Simulation summary

Task: estimate the r2SCAN+rVV10 result for a substrate-free HfO2 film with a thickness of 6 cation layers, cut parallel to the (001) plane of the polar Pca21 crystal (c-axis polarization, 26 Å² cell, 1 H2O added to each surface, 1 H⁺ relocated from the positively poled to the negatively poled surface) (remark: not checked against measurements).
Answer: surface stress along the 5.01 Å cell edge (tensile positive) 0.81 N/m, surface stress component perpendicular to the 5.01 Å axis (positive in tension) -0.43 N/m and shear surface stress along the 5.01 Å cell edge (absolute value) 2.37 N/m

Q: What does HSE06 on r2SCAN geometries give for an H atom (of a hydroxyl; nearest O at 0.967 and 2.72 Å; its O has In at 2.14 Å (which has 6 O), In at 2.17 Å (5 O)) at interstitial H (charge +1; as a hydroxyl; nearest metals In at 2.6 Å, In at 2.7 Å, Ga at 3.0 Å, Ga at 3.1 Å and Zn at 3.1 Å) in a-InGaZnO4 at a low density of 5.24 g/cm³ (remark: such values missed their lab check, which had only other elements; a learned potential made the glass)?
A: The C_Q (e²qQ/h) of ²H is 0.305 MHz and the EFG asymmetry parameter η is 0.01.

Task: estimate the PBEsol result for polar orthorhombic (Pca21) ZrO2 with N on 3.12% of the anion sites and H on 3.12% of the anion sites (stress-free, Zr32O60N2H2 cell).
Answer: mean static relative permittivity at constant strain 26.1, clamped static relative permittivity along a (long axis) 22.6, low-frequency dielectric constant along [010], clamped cell 27.4 and static dielectric tensor component ε33 at fixed strain, with 3 along the polar axis c 28.3

Task: estimate the HSE06 on r2SCAN+rVV10 geometries result for B3-type GaN with B at 20.8% cation-site occupancy (cell and ions relaxed to zero stress, single Ga38B10N48 SQS cell) (remark: this method missed its lab check).
Answer: calculated band gap Eg (counting any defect levels) 3.59 eV

Task: estimate the r2SCAN-D4//ωB97X-D3(BJ) result for the gas-phase dissociation WMe4 → WMe3 + CH3 (remark: not checked against measurements).
Answer: energy required to break the bond at T = 0 K 2.88 eV

Q: What does ωB97M-V//PBE0-D3(BJ) give for the gas-phase reaction SiMe(OH)3 → SiMe(OH)2 + OH (remark: not checked against measurements)?
A: The BDE at 298 K is 570.9 kJ/mol, the Gibbs free energy of reaction at 298 K and 1 bar is 523 kJ/mol, the Gibbs free energy of reaction at 500 K and 1 bar is 490 kJ/mol and the Gibbs free energy of reaction at 700 K and 1 bar is 457 kJ/mol.

Task: estimate the r2SCAN+rVV10 result for wz-AlN:Ca,Ti with 16.7% Ca and 16.7% Ti as percentages of all cation sites ((0001)-oriented film at +1% biaxial strain, single Al32Ca8Ti8N48 special quasirandom structure, monodomain) (remark: this method missed its lab check).
Answer: d33,f (clamped film, out-of-plane) 7.57 pm/V

Q: What does HSE06 give for oxygen vacancy near the HfSiO4/Si(001) interface (HfSiO4 on the top face of Si(001), site bonded to 1 Hf plus 1 Si in the amorphous HfSiO4, 0.4 Å from interface 1) (remark: one site in one model; one charge is only metastable; this method missed its lab check; includes rebonding)?
A: The mass-weighted atomic displacement on charge capture or emission, ΔQ (+1/0) is 7.8 amu^½ Å.

Task: estimate the ωB97M-V//r2SCAN+rVV10 result for a full inhibitor layer of ethanol (bound by EtOH + OH* → C2H5O* + H2O) on amorphous SiO2 film surface with an areal OH density of 4.1/nm² (supercell area 1.45 nm², surface density 3.4 molecules per nm²) (remark: r2SCAN+rVV10 missed its lab check on layers' densities and losses; one patch of a glass that a learned potential made; the slab has a lower form; this layer may not form).
Answer: reaction energy per molecule, averaged over the layer -0.16 eV and reaction energy of putting back the most weakly held molecule -0.04 eV

Task: estimate the rev-vdW-DF2 result for the CHCHCHCHCHCO + O → CCHCHCHCHCO + OH reaction with all species adsorbed on Rh(111) (remark: not checked against measurements).
Answer: ΔE_rxn (species adsorbed separately) 0.06 eV

Task: estimate the ωB97M-V/SMD//B3LYP-D4 result for the second intermediate in the aqueous cleavage of the Si-N bond of Si(OH)3-NHSiH3 (a cluster model of silicon nitride) by F⁻ (1 further explicit water, etchant at 1 mol/L, associative path; at this point: adduct).
Answer: Wiberg bond index (WBI) for the Si-N bond to the departing group 0.40, IAO charge on the central Si atom 1.89 e, q_IAO(leaving N) -0.98 e and Wiberg bond order (WBO) of the new silicon–fluorine bond 0.50

Q: What does RPBE on rescaled rev-vdW-DF2 geometries give for I substituting for one Co atom 1.9 Å beneath the (0001) surface of ferromagnetic Co (remark: the same calculation in rev-vdW-DF2 missed its lab check on pure metals)?
A: The substitution energy with I referenced to HI(g) − ½ H2(g) and Co to ferromagnetic bulk Co is 3.67 eV and the ΔE_seg (this site minus the equivalent site at 4.0 Å depth) is 0.29 eV.

Q: What does r2SCAN give for Si3N4 [P63/m] (β-Si3N4-type structure, in compression along [0001], other stresses relaxed)?
A: The length of the most stretched Si–N bond at 10% compressive strain is 1.727 angstrom.

Q: What does ωB97X-D3(BJ) give for gaseous TiCp2Me⁺ (singlet, cation of: bis(cyclopentadienyl)(methyl)titanium)?
A: The E_ZPE is 5.661 eV.

Task: estimate the HSE06 result for ZrO2 (polar orthorhombic Pca2₁) doped with Al on 18.8% of the cation sublattice and charge-balanced by vacancies on 4.69% of O sites (mechanically free, single Zr26Al6O61 SQS, monodomain, long axis as 1, polarization as 3, sign of P taken from the fluorite reference) (remark: not checked against measurements; the polar phase is strongly distorted; functionals disagree widely).
Answer: piezoelectric tensor component e33 -0.66 C/m²

Q: What does rev-vdW-DF2 give for dissociation of adsorbed SiFI3 into SiI3* and F* on Si-terminated NiSi2(111) (remark: this method missed its lab check; the path may rise further; only an estimate, as no saddle converged)?
A: The ETS − EIS, with the adsorbed reactant as initial state is 0.34 eV and the transition-state energy referenced to the vapor-phase reactant is -0.34 eV.

Q: What does a collision-limit estimate on PBE0-D3(BJ) give for the gas-phase reaction Ir(allyl)(CO)2 → Ir(allyl)(CO) + CO (remark: not checked against measurements)?
A: The log10 of an upper bound on the high-pressure rate constant in s⁻¹ at 200 °C is -10.4, the log10 of an upper bound on the high-pressure rate constant in s⁻¹ at 300 °C is -5.4 and the log10 of an upper bound on the high-pressure rate constant in s⁻¹ at 400 °C is -1.9.

Q: What does B2GP-PLYP-D3(BJ)//ωB97X-D3(BJ) give for the gas-phase dissociative ionization e⁻ + Ta(tBu)Cl4 → Ta(tBu)Cl3 + Cl⁺ + 2 e⁻ (remark: not checked against measurements)?
A: The thermodynamic energy threshold E_thr at 0 K is 16.71 eV.

Task: estimate the r2SCAN on HSE06 geometries result for Cu_In in bixbyite indium oxide [Ia-3, No. 206] (charge -1, spin 1/2, on the In site with 6 O at a mean 2.19 Å, about C2 symmetry, nucleus: O with 3 In at 2.13 to 2.18 Å and 1 Cu at 2.17 Å, 2.17 Å from the atom with the most spin, mean of 2 alike).
Answer: ¹⁷O NQCC 0.91 MHz and atomic spin population (Voronoi partitioning) 0.065 electrons

Task: estimate the scalar-relativistic LDA result for an isolated neutral O–Hf atom pair (lowest unrestricted SCF solution located) (remark: unlike r2SCAN's).
Answer: number of excess majority-spin electrons at a distance of 0.4 Å 0.00, number of excess majority-spin electrons at a distance of 0.6 Å 2, number of excess majority-spin electrons at a distance of 0.7 Å 2, number of excess majority-spin electrons at a distance of 0.8 Å 2 and number of excess majority-spin electrons at a distance of 1 Å 0.00

Q: What does scalar-relativistic ωB97M-V give for an isolated neutral Rh–Pb atom pair (lowest-energy state found, classical scattering from the repulsive branch, as a function of c.m. collision energy) (remark: not checked against measurements)?
A: The σMT(E = 100 eV) is 5.71 Å², the σMT(E = 300 eV) is 3.74 Å², the σMT(E = 1000 eV) is 2.15 Å² and the σMT(E = 3000 eV) is 1.21 Å².

Q: What does r2SCAN on r2SCAN+rVV10 geometries give for a (11-20)-cut slab of B4 (wurtzite, P63mc) AlN with 10 cationic layers and vacuum on both sides (H2O adsorbed on both faces, 1 per 27 Å² on each) (remark: the same calculation in r2SCAN+rVV10 missed its lab check)?
A: The specific surface energy (mean of both faces, relative to the crystal and free H2O at 0 K) is 0.77 J m⁻² and the adsorption energy per H2O relative to the bare film (negative if favorable) is -2.954 eV.

Q: What does B2GP-PLYP-D3(BJ)//ωB97X-D3(BJ) give for H⁺ fragment ion production via e⁻ + HfHF → HfF + H⁺ + 2e⁻ in the gas phase (remark: not checked against measurements)?
A: The thermodynamic energy threshold E_thr at 0 K is 16.12 eV.

Q: What does harmonic transition-state theory on RPBE//rev-vdW-DF2 give for scission of SiF3I* into SiF2I* and F* on Si-terminated MnP-type RhSi(011) (cell axes ordered b < a < c) (remark: further bonds break past the saddle; the reactant is unbound in this method, so this means little)?
A: The log10 of the rate constant of the forward reaction in s⁻¹ at 200 °C is 2.5, the log10 of the rate constant of the forward reaction in s⁻¹ at 300 °C is 4.2 and the log10 of the rate constant of the forward reaction in s⁻¹ at 400 °C is 5.4.